Calculated properties

hexagonal Bi2 P1 Ti6 (No. 189)
functional: PBEsol
remark: without LO-TO splitting
highest-frequency Γ mode without LO–TO splitting: 444 cm^-1

tetragonal Ag1 Hf1 Zr2 (No. 123)
functional: SevenNet-0 (machine-learned potential)
remark: doubtful: it relaxed to a cell whose proportions differ from the given one's by over 8%; without LO-TO splitting
highest-frequency Γ mode without LO–TO splitting: 149 cm^-1

triclinic Cu4 Pt7 (No. 2)
functional: PBEsol
remark: without LO-TO splitting
highest-frequency Γ mode without LO–TO splitting: 212 cm^-1

monoclinic Au2 Rh1 Sr8 (No. 12)
functional: PET-MAD-S 1.6 (machine-learned potential)
remark: without LO-TO splitting
highest-frequency Γ mode without LO–TO splitting: 152 cm^-1

tetragonal Bi2 Cu1 Y1 (No. 129)
functional: PBEsol
remark: without LO-TO splitting
highest-frequency Γ mode without LO–TO splitting: 152 cm^-1

monoclinic Ba1 Cu1 Sc1 Te3 (No. 11)
functional: SevenNet-l3i5+D3(BJ) (machine-learned potential)
remark: without LO-TO splitting
highest-frequency Γ mode without LO–TO splitting: 220 cm^-1

trigonal Bi1 In2 Ni1 Pd1 (No. 156)
functional: MACE-MPA-0 (machine-learned potential)
remark: without LO-TO splitting
highest-frequency Γ mode without LO–TO splitting: 149 cm^-1

hexagonal Rh3 Ru4 (No. 176)
functional: PBEsol
remark: without LO-TO splitting
highest-frequency Γ mode without LO–TO splitting: 254 cm^-1

hexagonal Co6 Sn6 Ti1 (No. 191)
functional: PBEsol
remark: without LO-TO splitting
highest-frequency Γ mode without LO–TO splitting: 289 cm^-1

hexagonal Ag1 Ge2 La2 Pd1 (No. 187)
functional: PBEsol
remark: without LO-TO splitting
highest-frequency Γ mode without LO–TO splitting: 211 cm^-1

tetragonal Al2 Nb1 Ta2 (No. 127)
functional: PBEsol
remark: without LO-TO splitting
highest-frequency Γ mode without LO–TO splitting: 483 cm^-1

Nb2IrCo3 (P63/mmc)
functional: MACE-MPA-0 (machine-learned potential)
remark: without LO-TO splitting
highest-frequency Γ mode without LO–TO splitting: 290 cm^-1

cubic Cu1 In1 Nb1 Rh1 (No. 216)
functional: PET-OMat-S (machine-learned potential)
remark: without LO-TO splitting
highest-frequency Γ mode without LO–TO splitting: 178 cm^-1

monoclinic Au1 Ba1 Sc1 Te3 (No. 11)
functional: PET-OMAD-S (machine-learned potential)
remark: without LO-TO splitting
highest-frequency Γ mode without LO–TO splitting: 227 cm^-1

monoclinic Au2 Cu2 Pd1 Zn2 (No. 12)
functional: PBEsol
remark: without LO-TO splitting
highest-frequency Γ mode without LO–TO splitting: 195 cm^-1

tetragonal Ag3 Cu1 La4 (No. 123)
functional: PET-OMAD-S (machine-learned potential)
remark: without LO-TO splitting
highest-frequency Γ mode without LO–TO splitting: 111 cm^-1